First-principles data

formula, system, theory, remark, result, observed
Cs₂Se₃ (010) deposited on GaAs (100), -, r²SCAN+rVV10, -, work of separation per unit area 0.51 J/m^2; minimum interfacial distance 2.44 Å; interface dipole (ID) -2.24 eV, -
"AlGaAs₂ (001) [zincblende (100)] on top of ZnSe (100), fit 2", -, r²SCAN+rVV10 with HSE06 band edges, not checked against measurements, hole barrier from AlGaAs₂ into ZnSe 0.44 eV; electron barrier from ZnSe into AlGaAs₂ -0.15 eV, -
Pnma Ni2Si(101) on R-3m Sb2Te3(0001), -, r²SCAN+rVV10, -, minimum interfacial distance 2.40 Å; interface dipole (ID) 0.53 eV, -
ThP (100) deposited on Nb (100), -, r²SCAN+rVV10, -, work of separation per unit area 2.60 J/m^2; minimum interfacial distance 2.55 Å; interfacial contact potential -0.79 eV, -
hexagonal BN (0001) deposited on RuAl (111), -, r²SCAN+rVV10, an idealized interface; this method failed its lab check, relaxed-ion inverse interface capacitance -5.4 m²/F; relaxed-ion equivalent oxide thickness change ΔEOT -1.9 Å, -
Mg-for-Al or Mg-for-In substitution at the heterointerface of In₀.₅Al₀.₅As on (001)-oriented InP, 1.43×10¹⁴ per cm², r²SCAN, -, "substitutional impurity energy on the indium site in the bulk region of InP, referenced to the principal interface site 0.06 eV; energy change on moving the impurity from the main interface site to the In site in the 7th atomic layer of InP 0.06 eV; energy to move the dopant from the main interface site to the In site in the third atomic layer of InP 0.01 eV; relative energy when substituting for In in the first InP atomic layer (main interface site = 0) 0.00 eV; substitutional impurity energy on the indium site in the bulk region of In₀.₅Al₀.₅As, referenced to the principal interface site 0.07 eV; substitutional impurity energy on the aluminum site in the bulk region of In₀.₅Al₀.₅As, referenced to the principal interface site -0.01 eV", -
R-3 ZnSnF6(01-12) on P31c Si3N4(10-10), -, r²SCAN+rVV10 with HSE06 band edges, -, hole barrier from ZnSnF₆ into Si₃N₄ -2.34 eV; electron barrier from Si₃N₄ into ZnSnF₆ -2.16 eV, -
Nb₃Ge (110) deposited on Ba₃MgNb₂O₉ (112̄0), -, r²SCAN+rVV10, this method failed a lab check: work of separation, work of separation per unit area 1.95 J/m^2, -
SnS (100) on top of hexagonal CdS (101̄0), -, r²SCAN+rVV10, this method missed its lab check, hole barrier from SnS into CdS 0.89 eV; electron barrier from CdS into SnS 0.35 eV, "the interface of SnS with CdS: valence band offset 1.34 eV (SnS's edge is the higher, film, electrodeposited SnS on chemical bath CdS, XPS), conduction band offset 0.24 eV (SnS's edge is the higher, film, electrodeposited SnS; from valence offset and gaps, XPS)"
crystalline Ti3NbN4 on amorphous HfO2 with 4.5 O/nm² between them, -, r²SCAN with HSE06 band edges, a learned potential made the glass; doubtful, φ_Bp 3.131 eV, -
As₂Te₃ (100) on top of Ge (100), -, r²SCAN+rVV10 with HSE06 band edges, -, hole barrier from As₂Te₃ into Ge -0.50 eV; electron barrier from Ge into As₂Te₃ -0.51 eV, -
ZrNi₃ (101̄0) deposited on InGaP₂ (100) [zincblende (110)], -, r²SCAN+rVV10, -, minimum interfacial distance 2.11 Å; interface dipole (ID) 0.20 eV, -
Hf₃AlN (021) deposited on MgSiAs₂ (101), -, r²SCAN+rVV10, this method failed a lab check: work of separation, work of separation per unit area 2.59 J/m^2, -
crystalline MoSc–amorphous ZrO₂ interface, -, r²SCAN, a learned potential made the glass; this method failed its lab check, eWF 3.763 eV, -
AuCu/GaAs (100) Schottky junction, -, r²SCAN, -, interfacial energy per unit area (γ_int) 0.75 J/m^2, -
N in place of Si at the interface of NiSi(001) on Si(001), 1.12×10¹⁴ per cm², r²SCAN, another sort of site lies lower; a nearly equal site gives another shift; the contact is strongly strained; an idealized interface; this method failed its lab check, "energy of the interstitial configuration in the interior of silicon, measured from the primary interface site 2.19 eV; substitutional impurity energy in the bulk of the silicon, referenced to the principal interfacial site 2.33 eV; substitutional impurity energy in the seventh atomic plane of silicon, referenced to the principal interface site 2.31 eV; energy at the substitutional site in the third Si atomic layer relative to the main interface site 1.39 eV; solute energy relative to the main interface site (Si site, second atomic layer on the Si side) 0.39 eV; energy difference ΔE for Si-site substitution in the first Si atomic layer, measured from the main interface site 0.00 eV", -